First-principles data

Calculations on FeNiZn4CdAg (Pmmm, #47) (SL with (m, n) = (1, 1)) with DFT (LDA) yield a density of states N(E) averaged over approximately EF ± 0.4 eV of 0.562 states/eV per atom, a spin polarization near the Fermi level of -29.17 % and a maximum spin magnetic moment on a single atom of 2.038 μ_B. Calculations on GdZn2Ge2 (I4/mmm, #139) with DFT (r2SCAN) yield a net spin moment of 1.4 μ_B/atom. Calculations on L21 TiFe2Al with PET-OMat-S (machine-learned potential) yield an E_f of -0.5 eV/atom. With PET-OMAD-S (machine-learned potential), we obtain for VAgAu (Cm, #8) (SL with (m, n) = (1, 1)) a ΘD (elastic) of 284.5 K. With DFT-PBEsol, we obtain for CoNiGa2 (P4/mmm, #123) (SL with (m, n) = (2, 2)) a mass density of 9.153 g/cm3, an average nearest-neighbor distance of 2.470 Å, a unit-cell edge length a of 2.822 Å, a lattice constant c of 11.71 Å, a mean interatomic distance between cobalt and its 8 nearest neighbouring atoms of 2.463 Å and a mean interatomic distance between nickel and its 8 nearest neighbouring atoms of 2.487 Å. Calculations on Li2SiTe3 (Imm2, #44) with DFT (r2SCAN) yield an E_f of -0.6 eV/atom. With SevenNet-l3i5 (machine-learned potential), we obtain for Ti2ON (P-62m, #189) (SL with (m, n) = (1, 1)) an E_f of -2.0 eV/atom. Calculations on ordered CsPbAs0.5P0.5 (R3m, #160) (SL with (m, n) = (2, 2)) with LAK yield an effective mass of electrons of 0.58 m_0. With hybrid DFT (HSE06), we obtain for RbTlF2 (Pmmn, #59) (SL with (m, n) = (2, 2)) a calculated band gap Eg of 4.5 eV. Calculations on LaLuV2O8 (I-4m2, #119) (SL with (m, n) = (1, 1)) with DFT (r2SCAN) yield an E_f of -3.3 eV/atom. With hybrid DFT (HSE06), we obtain for CsBiS2 (R3m, #160) a harmonic mean of the directional hole effective masses of 1.520 m_0. With DFT (LDA), we obtain for Zr6MnInBi (P-6, #174) (remark: doubtful: it includes the strain energy of another functional's geometry) an E_f of -0.3 eV/atom.